DFT results

Formula; Symmetry; Functional; Lead of the lowest order, collinear or not, over parallel spins [meV per magnetic atom]
Fe10Ni7O24; C2/m, no. 12; r²SCAN; 260
MnCdGeO4; Pnma, no. 62; r2SCAN+U+rVV10; 9